DFT results

| Crystal | Space group | Method | Remark | Total magnetic moment per atom [Bohr magnetons per atom] |
|---|---|---|---|---|
| Pb$_{2}$HfF$_{8}$ | Pnma, no. 62 | r²SCAN | - | 0.00 |
| SmPt2Al3 | P6/mmm, no. 191 | GGA-PBE | 4f moments left out | 0.00 |
| CsAuTe | Pmma | GGA-PBE | - | 0.00 |
| Cu$_{2}$MgO$_{2}$ | P$\bar{3}$m1, no. 164 | GGA-PBE | - | 0.03 |
| LuMgAu$_{2}$ | Fm$\bar{3}$m, no. 225 | r²SCAN | - | 0.00 |
| CaHgGe | P6$_{3}$mc, no. 186 | r²SCAN | - | 0.00 |
| Rb$_{3}$Re$_{3}$AuAs$_{3}$ | P6$_{3}$/m, no. 176 | r2SCAN+rVV10 | - | 0.00 |
| NiFe$_{2}$TiO$_{6}$ | Pc, no. 7 | r2SCAN+U | - | 0.00 |
| AgSnSe$_{2}$ | R$\bar{3}$m, no. 166 | HSEsol | - | 0.00 |
| Y$_{2}$Re$_{2}$O$_{7}$ | Fd$\bar{3}$m, no. 227 | r²SCAN | - | 0.00 |
| NbBr$_{4}$ | Cc, no. 9 | r2SCAN+rVV10 | - | 0.00 |
| ZrO$_{2}$ | P4/n, no. 85 | r2SCAN+rVV10 | - | 0.00 |
| CaCdPb | P$\bar{6}$2m, no. 189 | GGA-PBE | - | 0.00 |
| TiTaGaC | P6$_{3}$mc, no. 186 | r²SCAN | - | 0.00 |
| Ba$_{2}$ScOsO$_{6}$ | Fm$\bar{3}$m, no. 225 | GGA-PBE | - | 0.00 |
| double perovskite Ho$_{2}$NiMnO$_{6}$ | - | r2SCAN+U | 4f moments left out | 0.50 |